Computed values

## monoclinic C12H13NOS (P21)
r²SCAN+rVV10 results
formation energy: -0.1 eV/atom

## orthorhombic AlBiCaO4 (Cmcm)
r2SCAN results
formation energy: -2.5 eV/atom

## monoclinic C3H6ClN3 (P21/c)
r²SCAN+rVV10 results
formation energy: -0.2 eV/atom

## orthorhombic Al3ZnSr (Cmcm)
r2SCAN results
formation energy: -0.3 eV/atom

## hexagonal Hg5Ra (P6/mmm)
r2SCAN results
formation energy: -0.3 eV/atom

## monoclinic GaTi2Si (P21/m)
r2SCAN results
formation energy: -0.7 eV/atom

## monoclinic Pm3OSF5 (Pm)
r2SCAN results
formation energy: -4.0 eV/atom

## trigonal KCsPoO3 (P-3m1)
r2SCAN results
formation energy: -1.4 eV/atom

## RuIr3Ga4 (I4/mmm)
r2SCAN results
formation energy: -0.5 eV/atom

## Pm2TbIn3Te6 (C2/m)
r²SCAN+rVV10 results
formation energy: -1.2 eV/atom

## Ca2Ag3Au4 (Fmmm)
r2SCAN results
formation energy: -0.5 eV/atom

## monoclinic Mn3Y2Sb3O14 (C2/m)
r²SCAN+U results
formation energy: -2.4 eV/atom